| Formula | Symmetry | Functional | Result |
|---|---|---|---|
| InTiIrO5 | Pnma | r2SCAN+U | E_f -2.06 eV atom⁻¹ |
| CrIrSi2 | Pmn21 | r²SCAN | E_f -0.43 eV atom⁻¹ |
| R-manganese dioxide(110) | - | r2SCAN+U | surface energy per unit area 1.00 J/m2 |
| cesium dibromoiodide | Pnma | r2SCAN+rVV10 | E_f -1.14 eV atom⁻¹ |